First-principles data

derived from a search for surface states (r2SCAN) run on monoclinic Cu2ZnSiTe2S2 (C2) finished: fraction of the bulk semilocal band gap retained at the surface = 100 %
DFT (r2SCAN) run on tetragonal TaNb4C4 (I4/m), F_i center finished: change in total magnetic moment of the cell on adding one F atom = 0.00 μB
hybrid DFT (HSE06) run on monoclinic HfSe2I2 (C2/m) finished: magnetic moment per atom = 0.00 Bohr magnetons per atom
DFT (r2SCAN) run on rutile tin dioxide, (110) facet finished: surface energy = 1.35 J m-2
DFT (r2SCAN) run on monoclinic Hf5ZrN5 (C2/m), Vac_N^{0} center finished: E_f(V_X) for the most electronegative element X = 3.69 eV, change in total supercell magnetisation on introducing a vacancy = 0.00 μB
r2SCAN+rVV10 run on rhombohedral CaAl2Sb2O7 (R32) finished: incompressibility = 71 GPa
DFT (r2SCAN) run on cubic Co16CuSi15 (Fm-3m), (111) facet finished: surface energy = 1.76 J m-2
r2SCAN+rVV10 run on tetragonal Ba3ZnON2 (P4/mmm), (210) facet finished: surface energy = 0.62 J m-2